Calculations on PrPt2 (space group Fd-3m) with PBE yield a bulk modulus K of 150 GPa.